Calculated properties

alpha-quartz SiO₂, O interstitial, charge +1, spin 1/2, about C1 symmetry, nucleus: Si with 4 O at 1.60 to 1.63 Å, 4.03 Å from the atom with the most spin by HSE06 (remark: the isotropic part lacks core polarization) => principal ²⁹Si hyperfine value (smallest in size) 0.34 MHz, principal ²⁹Si hyperfine value (middle in size) 0.90 MHz, principal ²⁹Si hyperfine value (largest in size) 0.96 MHz
β-Si3N4(0001) with 6.0 NH2 and 6.0 NH per nm², band of the antisymmetric Si-N stretch of NH bonded to two Si (one mode per cell) at the reacting site after the step N-H* + SiH2I2 → N-SiH2I* + HI, 1.5 nm² cell by PBEsol (remark: the product may have lower forms) => mean length of the stretching bonds 1.706 Å
rutile TiO2 (space group P42/mnm), vacancy of O, charge +1, spin 1/2, about Cs symmetry by r2SCAN on HSE06 geometries (remark: the defect's images may have set the spin's place; its structure isn't quite that of the measured centre) => net spin on all the O atoms 0.02 electrons, net spin on all the Ti atoms 0.98 electrons
gas-phase fragmentation [CH₃Cl]⁻ (weakly associated fragments) → [CH₃]⁻ + Cl by ωB97M-V//ωB97X-D3(BJ) (remark: not checked against measurements) => dissociation energy at 0 K 3.69 eV
Ga-Zn-O in the amorphous phase (Ga:Zn at. ratio 2:1), Ga atom (neighbours O at 1.85, 1.88, 1.89 and 1.96 Å; H at 1.88 and 2.13 Å; nearest metal Ga at 2.98 Å; 1.88 Å from the defect) at an O vacancy holding two H (charge +1; as two H on metals; the missing O was bonded to 2 Ga and 1 Zn; nearest metals Zn at 1.8 Å, Ga at 1.9 Å, Ga at 2.2 Å, Ga at 3.0 Å and Ga at 3.3 Å) by r2SCAN (remark: a learned potential made the glass; the structure isn't a minimum in HSE06; this method's Ga and In couplings were 30 to 70% too small in two measured radicals; the isotropic part lacks core polarization; this form is never the stable one in HSE06) => isotropic ⁶⁹Ga hyperfine coupling -50.6 MHz, principal ⁶⁹Ga hyperfine value (smallest in size) -34.9 MHz, principal ⁶⁹Ga hyperfine value (middle in size) -58.2 MHz, principal ⁶⁹Ga hyperfine value (largest in size) -58.7 MHz
monoclinic HfO₂, substitutional Al impurity at the Hf site, spin-polarized, total moment 1 μB at charge state 0 and 0 μB at charge state -1 by HSE06 (remark: the same atoms are lower as another defect; the host also self-traps holes; from an extrapolated curve; such barriers missed their lab check, and real ones can be far lower) => classical capture barrier from the configuration-coordinate curves (hole capture at charge -1) 0.02 eV, Marcus capture barrier (hole capture at charge -1) 0.03 eV
solid Hf(C9H18NO)3(NMe2) (C9H18NO has SMILES CC(C)(C)N=C([O-])C(C)(C)C), molecular crystal, space group P21/c, 4 formula units per primitive cell, hypothetical packing copied from the Zr analogue, an ordered model of a disordered crystal by r2SCAN-D4//rev-vdW-DF2 (remark: the same calculation in rev-vdW-DF2 missed its lab check on differences between like compounds) => static sublimation energy (no vibrations) 132.6 kJ/mol, sublimation enthalpy at 298 K (estimated as the static energy minus 2RT) 127.6 kJ/mol, D4 dispersion part of the static sublimation energy 100.6 kJ/mol
4H-SiC, substitutional Ni impurity at the Si site, most stable configuration of each charge state by HSE06 (remark: not checked against measurements) => relaxation volume (charge -1, Fermi level at the valence band top) 3.1 Å³, relaxation volume (charge -1, Fermi level at the conduction band bottom) 2.7 Å³, slope of the formation energy with tensile biaxial strain in the (001) plane (charge -1, Fermi level at the valence band top) -45 meV/%, slope of the formation energy with tensile strain under uniaxial stress along [100] (charge -1, Fermi level at the valence band top) -18 meV/%
aqueous [Ce(OH)4(H2O)2], octahedral, singlet by B3LYP-D4/C-PCM with 12 explicit outer waters => mean bond length from Ce to hydroxide 2.192 Å, mean bond length from Ce to water 2.610 Å, mean number of hydrogen bonds donated to the outer waters 7.5, mean number of hydrogen bonds accepted from the outer waters 5
fluorinated monoclinic ZrO₂(1̄11) surface at a F coverage of 18.0 nm⁻², reaction Zr* + 4 F* + HCOOH(g) → Zr vacancy + ZrF3(HCOO)(g) + HF(g) at a top Zr atom (originally bonded to already come out onto the surface, 6.4 Å from its site, and has 6 F), reconstructed surface, 1.33 nm² cell by rev-vdW-DF2//r2SCAN+rVV10 (remark: r2SCAN+rVV10 missed its lab check on which materials etch; the surface has many rebuilt forms, and lower ones may exist; the surface is metastable, as it has a lower form) => overall reaction energy per atom removed 2.30 eV
gaseous Ti(vinyl)Cl3, name: trichloro(vinyl)titanium by r2SCAN-D4//ωB97X-D3(BJ) (remark: not checked against measurements) => vertical ionization energy 10.23 eV, adiabatic ionization energy (the cation is rearranged) 9.10 eV, vertical electron affinity 1.66 eV, adiabatic electron affinity 2.09 eV, anion vertical detachment energy 2.40 eV
one Na atom on free-standing single-layer h-BN with one missing B atom, under 4% biaxial tensile strain, adsorption minimum, periodically repeated 71-atom sheet by r2SCAN+rVV10 => highest filled level relative to the vacuum (on the atom's side) -5.44 eV, lowest empty level relative to the vacuum (on the atom's side) -4.02 eV
F/a-Al₂O₃ at 7.2 F atoms nm⁻², O atom (bonded to C, and to Al of the surface) of intact adsorbed CoCp(CO)2, 0.90 nm⁻² coverage by r2SCAN+rVV10 (remark: one small patch, and a learned potential made the glass; the surface is metastable, as it has a lower form; a bond of the surface opens) => bond length O-C 1.18 Å, bond length O-Al (to the surface) 1.99 Å, height above the adsorbate-free surface's top heavy atom 0.2 Å
the (-301) twin boundary in β-Ga2O3 by PBEsol (remark: not checked against measurements) => grain boundary energy 0.980 J/m²
GaAs (F-43m) with Si on 3.7% of the As sites (8.1×10²⁰ cm⁻³), periodic array of neutral dopants, at the undoped r2SCAN lattice, no spin-orbit coupling by HSE06 on r2SCAN geometries (remark: not checked against measurements) => band velocity relative to the undoped band's (corrected for the array's band folding, at the Fermi surface) 1.02, spectral weight kept by the unfolded band (at the Fermi surface) 92 %, share of the band on Si (at the Fermi surface) 5.3 %, share of the band on the replaced atom before doping (at the Fermi surface) 2.7 %
a Si dangling bond (backed by two Si and one O) near the interface of HfO2/SiO2 on Si(001), 0.5 Å into the Si from interface 4, the lower (001) face of Si against SiO2, total charge 0, reaction: Si-H + NH3 → Si-NH2 + H2 by RPBE (remark: one path at one site in one model; the products have a lower arrangement; not checked against measurements) => reverse barrier 0.92 eV, reaction energy (final less initial state) 1.58 eV
NiSi2 (space group Fm-3m), (331) surface, outer planes as cut: Si/Si/Ni/Si at depths of 0.0/0.6/0.9/1.2 Å by RPBE//rev-vdW-DF2 (remark: not checked against measurements) => work function 4.80 eV [experiment: NiSi2 (Fm-3m): work function 5.03 eV]
wurtzite GaN with Y on 25% of the cation sites, stress-free, one quasi-random Ga36Y12N48 cell, single domain by PBEsol (remark: not checked against measurements) => piezoelectric constant e33 1.68 C/m², piezoelectric constant e31 -0.64 C/m², piezoelectric constant e15 -0.34 C/m², piezoelectric constant e31,f of a clamped film -1.44 C/m²
supported Cu_6 cluster on (2×1) Si(100) with a non-alternating OH/H termination (one of each per dimer, OH on one side of the row only), lowest-energy geometry found, no chemical reaction with the support by r2SCAN+rVV10 (remark: this method missed its lab check; an atom lies within the surface; includes the cost of raising sunken adatoms to the surface; rests on an intact structure that is metastable against reacting with the surface) => binding energy per atom against isolated adatoms (positive if bound) 0.60 eV, energy to detach one atom as an isolated adatom 0.82 eV
isolated Mn⁰–Re⁰ atom pair, lowest state found, impact parameter b = 0, vs. E_cm by scalar-relativistic CCSD(T) (remark: not checked against measurements; lacks spin-orbit coupling, which matters here; less sure, as one determinant describes the pair poorly) => distance of closest approach (at 1 eV) 2.121 Å, distance of closest approach (at 3 eV) 1.707 Å
wz-GaN:Ca,Zr with 8.33% Ca and 8.33% Zr as percentages of all cation sites, (0001) film, 0% epitaxial strain, one Ga₄₀Ca₄Zr₄N₄₈ SQS supercell by r2SCAN (remark: the same calculation in HSE06 missed its lab check) => calculated band gap (counting any defect levels) 2.07 eV
hydrogenated amorphous silicon carbide (a-SiC:H, 42 at.% H, Si₄₀C₄₄H₆₀ cell), reaction Si-CH3 + H2 → Si-H + CH4 of one molecule with one Si-CH3 bond, at a representative 1.88 Å Si–C bond, with the attacked Si coordinated by 4 C, and the leaving C by 3 H and 1 Si at 106°, 108° and 120° to that bond by r2SCAN on r2SCAN+rVV10 geometries (remark: not checked against measurements; the glass is a bond-switching model) => energy of the molecule beside the bond before it reacts (relative to the free gas and the empty glass) 0.22 eV
monoclinic (P21/c) ZrO₂ where Gd and Ti occupy 6.25% and 3.12% of the cation sites and compensating vacancies occupy 1.56% of the O sites, cell and ions relaxed to zero stress, single Zr₂₉Gd₂TiO₆₃ SQS cell by r2SCAN+rVV10 => density 5.892 g/cm³, effective polar phonon frequency 341 cm-1
zinc-blende GaP, defect pair of a substitutional N impurity at the P site and an interstitial H atom, most stable configuration of each charge state by HSE06 (remark: not checked against measurements) => transition level above valence band (+1/0) 1.34 eV, pressure coefficient of the transition level's height above the valence band (+1/0) -11 meV/GPa, pressure coefficient of the transition level's depth below the conduction band (+1/0) -8 meV/GPa
second intermediate in the aqueous cleavage of the Si-Si bond of SiH(OSiH3)2-SiH3 (a cluster model of silicon's native oxide) by F⁻, 3 further explicit waters, etchant at 1 mol/L, associative path; at this point: with the bond broken and a new group on the center by ωB97M-V/SMD//B3LYP-D4 => intrinsic atomic orbital charge on the central Si 1.74 e, intrinsic atomic orbital charge on the leaving Si -0.29 e, Si-F Wiberg bond order (new bond) 0.62
orthorhombic Ni₂Ge (space group Pnma), r2SCAN-relaxed structure, b < a < c by r2SCAN + Boltzmann transport with a constant relaxation time (remark: this method missed its lab check on Hall coefficients for a constant mean free path; the mean Hall coefficient's sign depends on the scattering that is assumed) => ordinary weak-field Hall coefficient at 295 K (negative if electron-like) (field along a) 0.865 ×10⁻¹⁰ m³/C, ordinary weak-field Hall coefficient at 295 K (negative if electron-like) (field along b) -2.62 ×10⁻¹⁰ m³/C, ordinary weak-field Hall coefficient at 295 K (negative if electron-like) (field along c) 2.77 ×10⁻¹⁰ m³/C, ordinary weak-field Hall coefficient at 295 K (negative if electron-like) (averaged over directions) 0.338 ×10⁻¹⁰ m³/C
reduced-density amorphous InGaZnO₄ (ρ = 5.24 g cm⁻³), O atom (bonded to 1 In, 1 Ga and 1 Zn; 1.92 Å from the defect) at interstitial H (charge +1; as a hydroxyl; nearest metals Ga at 2.3 Å, Zn at 2.6 Å, Zn at 2.8 Å, Ga at 3.3 Å and In at 3.5 Å) by r2SCAN (remark: such values missed their lab check; a learned potential made the glass) => quadrupole coupling C_Q of ¹⁷O 2.85 MHz, field-gradient asymmetry η 0.29
zinc-blende InP, interstitial O atom, charge 0, atom: P with 1 O at 1.58 Å and 3 In at 2.53 to 2.55 Å, 1.6 Å from the defect by r2SCAN ΔSCF (remark: such values missed their lab check, which had only other elements; one k-point can split like atoms by about 0.3 eV) => core-level P 2p binding-energy shift (relative to the perfect crystal) 1.04 eV, initial-state part of the P 2p shift (relative to the perfect crystal) 0.76 eV, final-state (screening) part of the P 2p shift (relative to the perfect crystal) 0.28 eV
reactant complex of the gas-phase ligand exchange Ir(CH2CHCHCH2)Cp + AlH3 → IrH(CH2CHCHCH2) + AlH2Cp, multiplicity = 1 by r2SCAN-D4//ωB97X-D3(BJ) (remark: not checked against measurements) => enthalpy at 298 K relative to the separated reactants -85.4 kJ/mol
amorphous 2:1:2 indium-gallium-zinc oxide, O atom (bonded to 2 In and 1 Zn; 3.86 Å from the defect) at interstitial H (charge -1; as a hydroxyl; nearest metals Zn at 2.3 Å, Ga at 2.5 Å, Ga at 2.5 Å, Zn at 2.6 Å and Zn at 2.8 Å) by r2SCAN (remark: not checked against measurements; a learned potential made the glass; metals trap two of the electrons, and in HSE06 such forms are almost never as stable as charge +1; without the cell's charged background, about 0.2 eV higher per unit of positive charge; with the core hole its sign may differ) => initial-state O 1s binding-energy shift (relative to its element's mean in the defect-free film) -0.49 eV, initial-state O 1s binding-energy shift (relative to the same atom without the defect) 0.01 eV
wurtzite BN, 180° domain wall, (314̄0) wall plane, IDB*, kink density 1 per 3.5 cells, wall displacement via kink migration, ε_xx = ε_yy = -2% with z along the polar axis by r2SCAN+rVV10 (remark: not checked against measurements; small changes of the gap are unreliable) => calculated band gap (of a single domain, on the supercell's k-mesh) 5.61 eV, calculated band gap (with the walls, on the supercell's k-mesh) 5.57 eV, valence band edge relative to a single domain's -0.01 eV, conduction band edge relative to a single domain's -0.06 eV
the reaction AlH(CH3)2I* + ScI2* → AlH(CH3)I* + Sc(CH3)I2* on Al/Sc-terminated Al3Sc(111) by harmonic transition-state theory on rev-vdW-DF2 (remark: this method missed its lab check on barriers; close to its periodic image, so may depend on the cell's size; only an estimate, as no saddle converged) => log10 of the forward rate constant in s⁻¹ (200 °C, per site at unit coverages) 11.6, log10 of the forward rate constant in s⁻¹ (300 °C, per site at unit coverages) 11.9, log10 of the forward rate constant in s⁻¹ (400 °C, per site at unit coverages) 12.1, log10 of the backward rate constant in s⁻¹ (300 °C, per site at unit coverages) 9.3